Formula & Space group & Case & Theory & Remark & Isotropic ¹⁷⁷Hf hyperfine coupling a [MHz] & Axial ¹⁷⁷Hf hyperfine coupling b (A∥ = a + 2b) [MHz] \\
\hline
HfO2 & Pca21 & F on O's site next to La on Hf's site, charge +1, spin 1/2, on the O site with 3 Hf at a mean 2.10 Å, about C1 symmetry, nucleus: Hf with 7 O at 2.02 to 2.26 Å, 2.1 Å from the atom with the most spin & DD-PBE0 on HSE06 geometries & a lower, rearranged state exists; the electron may be partly the host's own; the isotropic part lacks core polarization & -24.1 & -0.83 \\